Crystal & Symmetry & Method & ⟨d⟩ from the Al site to its 4 NNs [Å] \\
\hline
monoclinic InAl$_{3}$N$_{4}$ & Pm & DFT-PBEsol & 1.918 \\
monoclinic Al$_{5}$PAs$_{4}$ & Cm & DFT-r2SCAN & 2.441 \\
Al3Se2S & Cm & PBE+D3(BJ) & 2.445 \\
monoclinic Sb$_{2}$AlP$_{2}$As & Cm & PBE+D3(BJ) & 2.380 \\
monoclinic InAl$_{4}$Sb$_{5}$ & Cm & DFT-PBEsol & 2.669 \\
monoclinic Al$_{4}$Te$_{2}$SeS & Pm & DFT-PBE & 2.552 \\
AlB5P6 & Cm & DFT-PBE & 2.259 \\